Calculated properties

1. Sr3Ca2O5 in P4/nmm: r2SCAN volume 15.9 Å^3/atom
2. rhombohedral LaSmTh2O6 in R-3m: r2SCAN0 volume 16.3 Å^3/atom